Simulation summary

Compound, Space group, Functional, Electron effective mass [m_e]
InCd2KSe4, I-42m, r²SCAN, 0.14
MnMg3Se4, P-42m, N12, 2.63